Q: What does r²SCAN give for Mn2SiGe (P21) (-0.8% biaxial strain in the (001) plane)?
A: The calculated band gap is 0.00 eV.

Q: What does TPSSh give for CuNCO (P2_1/m, monoclinic) (+0.75% isotropic strain within the (001) plane)?
A: The calculated band gap is 3.98 eV.

As measured, Mn3Sn (P63/mmc) has a band gap of 0 eV (a metal, no gap).
Q: What does HSE03 give for hexagonal Mn3Sn (P6_3/mmc, hexagonal)?
A: The calculated band gap is 0.00 eV.

Task: estimate the MS1 result for NbCo2NiSi5 (P3m1, trigonal) (uniaxial strain ε = +1% along [1-100]).
Answer: calculated band gap 0.00 eV

Q: What does r²SCAN give for ZrTi2SnS8 (P3m1, trigonal)?
A: The calculated band gap is 0.65 eV.

Q: What does MGGAC give for ordered In0.5Al0.5P0.5As0.5 (P3m1, trigonal) (uniaxial strain ε = -3% along [1-100])?
A: The calculated band gap is 1.52 eV.

Q: What does r²SCAN give for Cs2SiH6 (Fm-3m, cubic)?
A: The calculated band gap is 2.82 eV.

Q: What does r²SCAN give for Mg5Ag6Ga (Immm, orthorhombic)?
A: The calculated band gap is 0.00 eV.

Task: estimate the evGW0@r²SCAN result for MnHgF2 (C2/m) (+3% biaxial strain in the (001) plane).
Answer: calculated band gap 2.26 eV

Task: estimate the HSE06 result for Cd4Mg3S2Se5 (R3m) (+2.4% biaxial strain in the (11-20) plane).
Answer: calculated band gap 0.72 eV

Q: What does optB88-vdW give for In2Ga3Al2P7 (R3m, rhombohedral) (uniaxial strain ε = -1.5% along [1-100])?
A: The calculated band gap is 1.04 eV.

Q: What does HSE06 give for BiAs2InSe2Te4 (Pm)?
A: The calculated band gap is 0.48 eV.

Q: What does r²SCAN give for Cd5SnSTeSe4 (Cm, monoclinic) (lattice parameters set to Pb5SnSTeSe4 values)?
A: The calculated band gap is 1.07 eV.

Task: estimate the HSE06 result for VMnSe5 (P2_1/m, monoclinic) (lattice parameters set to NbMnSe5 values).
Answer: calculated band gap 0.00 eV

Q: What does HSE06 give for NaBaCoH6 (F-43m, cubic) (under +2.25% shear between [110] and [001])?
A: The calculated band gap is 4.41 eV.

Q: What does PBEsol give for Ti2SnP (P6_3/mmc, hexagonal)?
A: The calculated band gap is 0.00 eV.